{"formula": "otherwise H-covered Ge(110)", "case": "reaction Si(SiH3)4(g) → Si(SiH3)3* + SiH3* (dissociative adsorption) at two bonded surface atoms (bare Ge and bare Ge), 1.36 nm² cell", "xc": "r2SCAN+rVV10", "TS bond distance Si-Ge, shorter of the two bonds formed in the reaction [Å]": 2.47, "distance between Si and Ge at the transition state, the longer of two bonds the reaction forms [Å]": 2.76, "transition-state interatomic distance of the Si–Si bond broken in the reaction [Å]": 2.60, "lower bound on the imaginary frequency of the transition state [1/cm]": 372}